Simulation summary

crystal	symmetry	functional	result	lab value
Ti2FeRh5B2	P4/mbm	r2SCAN meta-GGA	largest atomic moment 3.35 μB; magnetisation 0.35 T; size of the spin polarisation at Fermi level 49 %; lead of parallel spins over the best other order 13 meV per magnetic atom	saturation moment per atom 0.23 μB (5 K, at 7 T)
MnZnSi2As4	Pmc21	r2SCAN meta-GGA	largest atomic moment 4.05 μB; magnetisation 0.00 T; lead of parallel spins over the best other order -166.3 meV per magnetic atom	-
HfFe6Ga6	Immm	r2SCAN meta-GGA	largest atomic moment 2.91 μB; magnetisation 0.93 T; size of the spin polarisation at Fermi level 19 %; lead of parallel spins over the best other order 22 meV per magnetic atom	-
Li2Ni2TiO5	C2/c	r2SCAN+U	largest atomic moment 1.67 μB; magnetisation 0.00 T; lead of parallel spins over the best other order -22 meV per magnetic atom	-
Ni2CoSi	I4/mmm	r2SCAN meta-GGA	largest atomic moment 1.59 μB; size of the spin polarisation at Fermi level 10 %	-
KCoVO4	I-4	DFT (PBE)	largest atomic moment 2.21 μB; magnetisation 0.00 T; lead of parallel spins over the best other order -8 meV per magnetic atom	-
Y6OsCd2	Immm	r2SCAN meta-GGA	largest atomic moment 0.06 μB; magnetisation 0.03 T; size of the spin polarisation at Fermi level 9 %; lead of parallel spins over the best other order 1 meV per magnetic atom	-
LiMoF5	P4/n	r2SCAN meta-GGA	largest atomic moment 1.04 μB; magnetisation 0.00 T; lead of parallel spins over the best other order -55 meV per magnetic atom	-
Na3Mn2GeP	P4mm	DFT (PBE)	largest atomic moment 3.42 μB; magnetisation 0.00 T; size of the spin polarisation at Fermi level 0.0 %; lead of parallel spins over the best other order -156 meV per magnetic atom	-
Cs2CoPdF6	I4/mmm	r2SCAN+rVV10	largest atomic moment 2.48 μB; magnetisation 0.08 T; lead of parallel spins over the best other order -195 meV per magnetic atom	-
Rb4Mn3F11	Cmmm	r2SCAN+U	largest atomic moment 4.11 μB; magnetisation 0.00 T; lead of parallel spins over the best other order -16 meV per magnetic atom	-
FeGa	P4/mmm	r2SCAN meta-GGA	largest atomic moment 2.60 μB; magnetisation 0.00 T; size of the spin polarisation at Fermi level 0.0 %; lead of parallel spins over the best other order -158.4 meV per magnetic atom	-